Computed values

Formula & Symmetry & Method & E$_f$ [eV per atom] \\
\hline
HfPd2Au3 & P4/mmm & DFT-r2SCAN & -0.46 \\
LiFe$_2$GaRh$_2$O$_8$ & P4$_3$2$_1$2, tetragonal & r²SCAN+U & -1.60 \\
AlCr$_2$Te$_4$ & Fd-3m, cubic & DFT-r2SCAN & -0.46 \\
SiOSe & I2$_1$2$_1$2$_1$, orthorhombic & r²SCAN+rVV10 & -1.62 \\
NaAg$_3$Sc$_4$S$_8$ & R3m, rhombohedral & DFT-r2SCAN & -1.57 \\
Ir$_4$Si$_5$ & P2$_1$/m, monoclinic & DFT-r2SCAN & -0.72 \\
Li16Al4SiTe12 & I23 & DFT-HSE06 & -0.90 \\
Mg$_2$CrH$_6$ & C2/c, monoclinic & DFT-r2SCAN & -0.15 \\
AlGe2 & Pmma & DFT-r2SCAN & 0.04 \\
Li$_6$NiSc$_2$O$_7$ & P-1, triclinic & r²SCAN+rVV10 & -2.51 \\
InSi2AsSe6 & P-31c & r²SCAN+rVV10 & -0.44 \\
NiMn$_3$N$_4$ & I4/mmm, tetragonal & DFT-r2SCAN & -0.37 \\
Cs$_2$NiSe$_{16}$ & P-4b2, tetragonal & r²SCAN+rVV10 & -0.34 \\
Li$_4$GeC$_4$ & P2$_1$/m, monoclinic & DFT-PBEsol & -0.13 \\
ordered Na$_{0.5}$Li$_{1.5}$AgSb & P-4m2, tetragonal & r²SCAN+rVV10 & -0.46 \\
Ba$_5$Tl$_3$ & P6$_3$/mcm, hexagonal & DFT-r2SCAN & -0.39 \\
Sn2OF2 & C2/m & HSEsol & -1.89 \\
KLi$_4$Mg$_2$Bi$_2$Sb & R3m, rhombohedral & HSE06+D3 & -0.63 \\
Ca6CBi2 & P4/mmm & DFT-r2SCAN & -0.62 \\
barium tritelluride & P-42$_1$m, tetragonal & DFT-r2SCAN & -1.07 \\
LiGa$_6$Si & Cmc2$_1$, orthorhombic & r²SCAN+rVV10 & -0.10 \\
FeRh$_{15}$O$_{24}$ & P1, triclinic & r²SCAN+U & -1.02 \\
Pb$_5$SnTe$_6$ & P-3m1, trigonal & vdW-DF-cx & -0.35 \\
Ca$_2$TiTa$_2$N$_5$ & R3m, rhombohedral & DFT-r2SCAN & -1.49 \\
CaTi$_2$O$_2$N$_2$ & R-3m, rhombohedral & DFT-r2SCAN & -2.52 \\
AgCu$_4$CdSn$_2$Te$_4$Se$_4$ & P-42m, tetragonal & DFT-PBEsol & -0.18 \\
MnFe$_6$Co$_2$ & C2/m, monoclinic & DFT-r2SCAN & -0.05 \\
Cu6Mn13Ga5Te24 & C222 & r²SCAN+rVV10 & -0.41 \\
Tb2MgGe2 & P4/mbm & DFT-r2SCAN & -0.89 \\
BaPbHf2Ge3O12 & P212121 & DFT-r2SCAN & -2.55 \\
LiMg$_2$Be$_8$AlN$_8$ & C2/m, monoclinic & DFT-HSE06 & -1.12 \\
ordered ZnGa$_{0.5}$Al$_{1.5}$ & P-3m1, trigonal & DFT-r2SCAN & 0.05 \\